Task: estimate the r2SCAN result for BaPtSn in P213.
Answer: formation energy -0.96 eV/atom

Q: What does r2SCAN give for the potassium gold arsenide K<sub>2</sub>AuAs in Cmcm, #63?
A: The formation energy is -0.63 eV/atom.

Q: What does r2SCAN give for the lithium gold germanide Li<sub>2</sub>AuGe in F-43m, #216?
A: The formation energy is -0.50 eV/atom.

Q: What does r2SCAN+rVV10 give for the copper beryllium sulfide CuBeS<sub>2</sub> in P-4m2, #115?
A: The formation energy is -0.74 eV/atom.

Q: What does PBE give for Ni5ZnB4 in No. 12?
A: The formation energy is -0.27 eV/atom.

Task: estimate the r2SCAN+rVV10 result for the cesium silver fluoride Cs<sub>4</sub>Ag<sub>2</sub>F<sub>13</sub> in C2/m, #12.
Answer: formation energy -1.95 eV/atom

Task: estimate the r2SCAN result for MnCo2Pt2 in C2/m.
Answer: formation energy -0.23 eV/atom

Task: estimate the r2SCAN+U result for the manganese iron oxide Mn<sub>2</sub>Fe<sub>5</sub>O<sub>12</sub> in R3, #146.
Answer: formation energy -1.63 eV/atom

Q: What does r2SCAN+rVV10 give for the cesium tin selenide Cs<sub>2</sub>Sn<sub>3</sub>Se<sub>7</sub> in C2, #5?
A: The formation energy is -0.72 eV/atom.

Q: What does r2SCAN give for the barium yttrium copper telluride BaYCuTe<sub>3</sub> in Cmcm, #63?
A: The formation energy is -1.48 eV/atom.

Q: What does r2SCAN give for KInGeTe<sub>4</sub> in I-4, #82?
A: The formation energy is -0.51 eV/atom.

Q: What does r2SCAN+rVV10 give for the vanadium nickel antimonide VNi<sub>2</sub>Sb<sub>3</sub> in Cmcm, #63?
A: The formation energy is -0.24 eV/atom.